Computed values

Q: What does PET-OMAD-S (machine-learned potential) give for trigonal Al₃AsP₂ (#156)?
A: The ΔEf is -0.52 eV per atom.

Q: What does CHGNet 0.3.0 (machine-learned potential) give for orthorhombic ordered Sn₀.₅Si₀.₅O₂ (#65) (biaxially strained by +1% in the (001) plane) (remark: without LO-TO splitting)?
A: The maximum zone-center phonon frequency (no LO-TO splitting) is 767 1/cm.

Q: What does DFT-PBEsol give for monoclinic ordered In₀.₂₅Ga₀.₇₅P (#8)?
A: The modulus of rigidity (Hill average) is 45.07 GPa, the Hill-averaged Young's modulus is 113.5 GPa, the Hill-averaged Poisson ratio is 0.259, the calculated Vickers hardness (empirical relation) is 6.806 GPa and the aggregate compressional wave velocity VP is 5.645 km/s.

Q: What does DFT-PBE give for RbK2Mn2F7 (I4/mmm) (+1% biaxial strain in the (001) plane) (remark: not the ground state; doubtful)?
A: The direction-averaged hole mass mh (harmonic mean) is 1.284 m_0.

Q: What does DFT-r2SCAN give for NaTmO2 (I41/amd)?
A: The largest local magnetic moment (spin contribution) is 1.893 Bohr magnetons.

Task: estimate the DFT-PBEsol result for ScSn2BiO6 (Amm2).
Answer: ΔEf -1.66 eV per atom

Q: What does DFT-PBEsol give for trigonal Ba₃O₉SrTa₂ (#164) (biaxially strained by -4.5% in the (0001) plane)?
A: The direction-averaged hole mass mh (harmonic mean) is 1.200 m_0.

Task: estimate the DFT-r2SCAN result for Mg3Al2SnO8 (Cm).
Answer: avg. 1NN shell distance (Mg site) 2.034 Å